Calculated properties

Q: What does PET-MAD-S 1.6 (machine-learned potential) give for stannite copper cadmium tin selenide (No. 121) (+1.5% uniaxial strain parallel to [001])?
A: The energy relative to the unstrained cell is 0.621 meV/atom and the uniaxial stress, positive in tension is 0.530 GPa.

Task: estimate the r²SCAN+rVV10 result for trigonal elemental selenium (+0.75% uniaxial strain parallel to [1-100]) (remark: doubtful: it relaxed to a cell whose proportions differ from the given one's by over 8%).
Answer: energy relative to the unstrained cell 0.052 meV/atom and uniaxial stress, positive in tension 0.082 GPa

Q: What does DFT-LDA give for zinc telluride (ZnTe) (biaxially strained by -1.5% in the (001) plane, cell otherwise fixed)?
A: The energy relative to the unstrained cell is 4.910 meV/atom and the mean in-plane stress, positive in tension is -1.998 GPa.

Q: What does PET-MAD-S 1.6+D3(BJ) (machine-learned potential) give for AlN (P42/mnm) (-1% biaxial strain in the (110) plane)?
A: The energy relative to the unstrained cell is 3.107 meV/atom and the mean in-plane stress, positive in tension is -4.670 GPa.